Computed values

glassy Si$_2$N$_2$O, reaction Si-O + HF → Si-F + H-O of one molecule with one Si-O bond, at a typical Si–O–Si linkage of 122°, breaking bond 1.64 Å, target Si bonded to 1 O and 3 N, leaving O to 2 Si by PBE0-D3(BJ) on r2SCAN+rVV10 geometries (remark: a learned potential made the glass; the attacked bond doesn't fully break) -> calculated gap of the cell at Γ (in the product) 5.87 eV
perovskite BaTiO$_3$ supercell of 8 formula units with 1 Ba vacancy and 1 O vacancy, minimum-energy arrangement among those tried, cell and ions relaxed to zero stress, Cm, pseudocubic directions a ≤ b ≤ c, single-domain state, fixed cell, 0 K by GGA-PBEsol (remark: the same calculation in r2SCAN+rVV10 missed its lab check; the cell is polar, so this may be a frozen ferroelectric's response) -> mean static permittivity 67.5, static permittivity along a 89.2, static permittivity along b 89.2, static permittivity along c 24.3
a free-standing (110) film of 4 cation layers cut from tetragonal (P42/nmc) ZrO2, indexed on a 3.6 × 3.6 × 5.2 Å cell, bare, held to its symmetry by HSE06 on r2SCAN+rVV10 geometries (remark: this method missed its lab check; keeps its phase only while its symmetry is held; the k-mesh can miss a band edge) -> ionisation energy (from the bulk band edge, mean of both faces) 8.92 eV
HfO$_2$:Al (6.25 cat%) in the monoclinic P21/c phase with compensating V_O on 1.56% of sites, zero pressure, one Hf$_{30}$Al$_2$O$_{63}$ SQS by LDA (remark: not checked against measurements) -> shortest edge of the pseudocubic cell 5.046 Å, middle edge of the pseudocubic cell 5.102 Å, longest edge of the pseudocubic cell 5.216 Å
the aqueous conversion of [CeF4(H2O)4] (dodecahedral, singlet) to [CeF4(H2O)2] (octahedral, singlet), balanced by liquid water by LC-ωPBE-D3(BJ)/SMD//B3LYP-D4 with no outer waters (remark: not checked against measurements) -> standard Gibbs energy change at 25 °C -25.4 kJ/mol
the reaction cyclo[C(CF3)CHC(CF3)OSiHO]* → SiHOC(CF3)(CHC(CF3)(O))* on Rh(111) by rev-vdW-DF2 (remark: this method missed its lab check) -> activation barrier from the adsorbed reactant 0.49 eV
Ti(HF)(NH)F$_2$* on N/Ti-terminated TiN(100) by RPBE//rev-vdW-DF2 (remark: the same calculation in rev-vdW-DF2 missed its lab check; some starts fell apart, so it may be short-lived) -> formation energy (against Ti(s), HF(g), NH3(g) and H2(g)) -4.04 eV
ferroelectric LiNbO$_3$ (space group R3c, #161), $\mathrm{Ta_{i}}$ center by HSE (remark: a lower state may be missing; spin-orbit coupling matters here, and is left out; less sure for a partly filled d or f shell; a charge may not be stable; the host's gap is unsure; the guest may have taken a host atom's site; this method missed its lab check) -> transition level above valence band (+4/+3) 4.34 eV, transition level below conduction band (+4/+3) 0.89 eV
gaseous Cu(acac)(OH2), name: (acetylacetonato)(aqua)copper by B2GP-PLYP-D3(BJ)//ωB97X-D3(BJ) (remark: not checked against measurements; the double hybrid and the other functionals disagree; a structure keeps a stray imaginary mode) -> adiabatic ionization energy 7.36 eV
one F atom replacing one O atom in a-InGaZnO$_4$ at a reduced density of 4.75 g/cm³, n-type limit (E$_F$ at the CBM), chemical potentials set by ½F$_2$ and ½O$_2$, original first shell of the O site: Ga at 1.82 Å, In at 2.06 and 2.11 Å by HSE (remark: a learned potential made the glass; not checked against measurements; one site in one model) -> formation energy (charge +1) -0.57 eV
gaseous ZrCl4(NH3), name: amminetetrachlorozirconium by binary-encounter-Bethe (BEB) theory on Hartree-Fock orbitals with an ωB97M-V threshold (remark: not checked against measurements; Hartree-Fock's electronic state may differ from DFT's) -> total electron-impact ionization cross section at 12 eV 0.211 Å², total electron-impact ionization cross section at 15 eV 2.14 Å², total electron-impact ionization cross section at 20 eV 6.74 Å², total electron-impact ionization cross section at 30 eV 12.8 Å², total electron-impact ionization cross section at 50 eV 17.7 Å², total electron-impact ionization cross section at 70 eV 18.6 Å²
MoO$_2$F(ads) on Mo(321) by rev-vdW-DF2 (remark: this method missed its lab check on binding energies) -> harmonic free energy of adsorption at 10 Pa (200 °C) -4.74 eV, harmonic free energy of adsorption at 10 Pa (300 °C) -4.44 eV, harmonic free energy of adsorption at 10 Pa (400 °C) -4.15 eV
diamond cubic Si, $\mathrm{H_{i}}$–$\mathrm{Bi_{Si}}$, charge 0, C3v symmetry, local vibrational mode: the highest of 2, mainly a stretch of Si-H by r²SCAN -> share of the mode's kinetic energy (on the defect's H) 0.97, share of the mode's kinetic energy (on a Si 1.54 Å from the defect's H) 0.03, angle of the motion from a ⟨111⟩ direction (for the defect's H) 0 degrees
interstitial chlorine impurity just beneath the (111) face of platinum, most stable subsurface site at depths of 2.15 to 4.3 Å, 2.1 Cl per nm² by rev-vdW-DF2 (remark: a host atom moved far off its site) -> vibrational frequency of Cl in the fixed host (lowest of three modes) 200 cm⁻¹, vibrational frequency of Cl in the fixed host (middle of three modes) 206 cm⁻¹, vibrational frequency of Cl in the fixed host (highest of three modes) 309 cm⁻¹
Si$_{0.5}$Ge$_{0.5}$(100)-(2×1):H surface with one H bonded to each dimer atom, recoil ejection of GeH from the surface, kick along the outward normal to the group GeH as a whole, which has 2 Ge-Ge and 1 Ge-Si bonds to the surface and whose Ge lies 1.45 Å below the highest atom, 1.22 nm² cell at 0 K, one trajectory after a recoil of 8.735 eV by r2SCAN molecular dynamics -> force pulling the GeH back (at 10.65 fs) 2.98 eV/Å, force pulling the GeH back (at 22.46 fs) 4.07 eV/Å, force pulling the GeH back (at 36.44 fs) 3.26 eV/Å, force pulling the GeH back (at 52.53 fs) 1.40 eV/Å, force pulling the GeH back (at 72.01 fs) 1.46 eV/Å, force pulling the GeH back (at 93.03 fs) 1.35 eV/Å
a-SiO$_2$ (4.1 OH/nm²), C atom (in C6H14NSi; bonded to 2 H, N and C; one of 2 alike) of the adsorbed product of the step O-H* + SiMe3(NC4H8) → O-SiMe2(NC4H8)* + CH4, adsorbate coverage of 0.69 per nm² by r2SCAN on r2SCAN+rVV10 geometries (remark: one small patch, and a learned potential made the glass; the surface is metastable, as it has a lower form; the product may have lower forms) -> Bader charge of C (ground state) 0.30 e, Bader charge of C (with the core hole, counting its charge) -0.78 e, adsorbate's gain of Bader electrons with the core hole (which overstates the charge transfer) 0.08, range of the initial-state C 1s shifts over the like atoms (highest less lowest) 0.13 eV